| crystal | space group | system | theory | result |
|---|---|---|---|---|
| orthorhombic HfZr2Rh2NiAl3(010) surface | Amm2 | 6.1 Å thick layer | HSE06 | work function Φ 3.56 eV |
| tetragonal IrRhIn2 | P4/mmm | neutral Rh antisite on the In site, pure-element reservoirs, 32-atom supercell | PET-MAD-S 1.6 (machine-learned potential) | formation enthalpy 1.61 eV |
| hexagonal Hf6RuGa2 | P-62m | neutral vacancy on the Ga sublattice, simulation box of 27 atoms | HSE06 | density of states within about 0.4 eV of the Fermi energy 0.754 states/eV per atom |
| In6Ga4AsP5Sb4 | C2 | - | GAM | E_f -0.07 eV/atom |